Computed values

Formula	Symmetry	Functional	a-axis length [Å]	Unit-cell edge length c [Å]
AsBiLi2O6	R3	GGA-PBE	5.248	14.51